First-principles data

DFT (PBEsol) predicts that an atomically thin sheet of SnLiBr3 has an ionisation energy of 6.3 eV.
DFT-LDA gives tetragonal TiRb2Cl4Br2 (1 0 0) in I4/mmm, no. 139 (7.1 Å film) an ionisation energy of 6.8 eV.
r²SCAN+D3(BJ)+SOC predicts that monoclinic BiSnSe3 (0 1 0) in P2_1/m, no. 11 (8.1 Å film) has an ionisation energy of 5.2 eV.
HISS+SOC gives monoclinic SnAgYTe3 (1 0 0) in P2_1/m, no. 11 (8.5 Å film) an ionisation energy of 4.7 eV.
r²SCAN+D4 gives the (010) surface of SrCaO4 in C2/m (9.5 Å film) an ionisation energy of 3.9 eV.
DFT (PBEsol) gives tetragonal CsClF (1 1 0) in I4/mmm, no. 139 (6.0 Å film) an ionisation energy of 5.9 eV.
r2SCAN meta-GGA gives the (010) surface of MgCd2Se3 in Imm2 (19.2 Å film) an ionisation energy of 6.3 eV.
DFT (PBEsol) predicts that orthorhombic Cd5S3SeTe (0 1 0) in Imm2, no. 44 (8.5 Å film) has an ionisation energy of 5.3 eV.
r2SCAN meta-GGA predicts that monoclinic CdK2Cl4 (1 0 0) in C2/m, no. 12 (17.2 Å film) has an ionisation energy of 6.4 eV.
HSE06 hybrid DFT predicts that neutral V_O (site 4 of 6) in a sheet of HBiSe2O6 (30-atom cell) (remark: doubtful) has an ionisation energy of 5.7 eV.
HSE06 hybrid DFT predicts that orthorhombic Zn2Cd3S3Se2 (1 0 0) in Imm2, no. 44 (4.0 Å film) has an ionisation energy of 6.2 eV.
HSE06 hybrid DFT predicts that orthorhombic AgKCsSb (1 1 0) in Ama2, no. 40 (12.8 Å film) has an ionisation energy of 2.8 eV.
HISS predicts that an atomically thin sheet of tetragonal HgI2 in I4_1/amd, no. 141 (2 layers) has an ionisation energy of 7.2 eV.
mTASK gives rhombohedral Cu2MgSe2 (11-20) in R-3m, no. 166 (15.7 Å film) an ionisation energy of 4.7 eV.
DFT-LDA gives a sheet of ZrSn2S2Se4 in Cm (1 layer) an ionisation energy of 6.1 eV.
rMS-RPBEl predicts that a sheet of Sc2S3 in P-3m1 (3 layers) has an ionisation energy of 7.0 eV.